At the GLLB-SC level, InGaAl2Se6 in Cm (remark: doubtful) shows a hole mass (harmonic mean over directions) of 0.766 m_e.
According to PBE+D3(BJ), GaBNAs in P-6m2 has a hole mass (harmonic mean over directions) of 0.199 m_e, a shear modulus (Hill average) of 42.32 GPa, a Young's modulus (Hill average) of 106.7 GPa, an elastic constant C11 of 378.8 GPa and an elastic constant C12 of 131.6 GPa.
At the r2SCAN level, KBiTi2O6 in Fm-3m (at 4 GPa) (remark: doubtful) shows a hole mass (harmonic mean over directions) of 1.394 m_e.
According to PBEsol, H2CdSiO4 in Pm has a hole mass (harmonic mean over directions) of 1.247 m_e.
At the PBE level, M'-yttrium tantalate (biaxial ε_∥ = -0.8%, (001) plane) shows a hole mass (harmonic mean over directions) of 1.984 m_e, an energy relative to the unstrained cell of 1.351 meV/atom and a mean in-plane stress, positive in tension of -1.938 GPa.
According to PBEsol, Ba4Ti2PtO10 in Cmce (+1% uniaxial strain along [010]) (remark: doubtful) has a hole mass (harmonic mean over directions) of 2.386 m_e.
At the GLLB-SC level, Rb2SnCl6 in Fm-3m (at 1 GPa) (remark: doubtful) shows a hole mass (harmonic mean over directions) of 1.515 m_e.
At the PBE level, Li2NbPO6 in R3 (remark: doubtful) shows a hole mass (harmonic mean over directions) of 2.995 m_e.
According to LDA, YScSi2O7 in C2 (remark: doubtful) has a hole mass (harmonic mean over directions) of 2.395 m_e.
According to PBE, Pb2ZrHfO6 in Cm (same cell size and shape as Pb2ZrTiO6) has a hole mass (harmonic mean over directions) of 0.553 m_e.
At the r2SCAN level, GeHfO4 in Cmmm shows a hole mass (harmonic mean over directions) of 1.661 m_e.
According to PBE+D3(BJ), ordered W0.75Mo0.25Se2 in Imm2 (biaxial ε_∥ = +1%, (001) plane) has a hole mass (harmonic mean over directions) of 0.890 m_e, an energy relative to the unstrained cell of 1.505 meV/atom and a mean in-plane stress, positive in tension of 1.288 GPa.
At the PBE level, rutile NiF2 in P42/mnm (-1.6% biaxial strain in the (001) plane) (remark: doubtful) shows a hole mass (harmonic mean over directions) of 5.504 m_e.
According to PBE, polar orthorhombic zirconia (biaxial ε_∥ = +3%, (100) plane) has a hole mass (harmonic mean over directions) of 1.383 m_e, an energy relative to the unstrained cell of 26.14 meV/atom and a mean in-plane stress, positive in tension of 12.11 GPa.
According to LDA, ordered MgS0.2Te0.8 in R3m has a hole mass (harmonic mean over directions) of 0.488 m_e.
At the PBE level, lithium arsenate in Pnma (same cell size and shape as Li3PO4) (remark: doubtful) shows a hole mass (harmonic mean over directions) of 4.180 m_e.
According to PBEsol, ordered RuGe0.125Si0.875 in R3 (remark: doubtful: the gap is so narrow that the bands may be inverted) has a hole mass (harmonic mean over directions) of 1.510 m_e.
At the r²SCAN+D3(BJ) level, Al8Se5S3 in Cm shows a hole mass (harmonic mean over directions) of 0.596 m_e.
At the GLLB-SC level, Sn2PtS5Se in P3m1 shows a hole mass (harmonic mean over directions) of 1.528 m_e.
According to PBEsol, ordered Mg0.5Zn0.5Se in R-3m (+1% [0001] uniaxial strain) (remark: doubtful: the gap is so narrow that the bands may be inverted) has a hole mass (harmonic mean over directions) of 0.580 m_e.
At the PBEsol level, tungsten trioxide in Cmcm (remark: doubtful) shows a hole mass (harmonic mean over directions) of 1.665 m_e.
According to PBEsol, GaAl2As3 in Imm2 (biaxial ε_∥ = +1%, (001) plane) has a hole mass (harmonic mean over directions) of 0.174 m_e, an energy relative to the unstrained cell of 1.469 meV/atom and a mean in-plane stress, positive in tension of 1.056 GPa.
At the r²SCAN+D3(BJ) level, AgBiSCl2 in Cmcm shows a hole mass (harmonic mean over directions) of 0.868 m_e.
According to rVV10, PbGeO2 in P4/nmm (remark: doubtful) has a hole mass (harmonic mean over directions) of 1.909 m_e.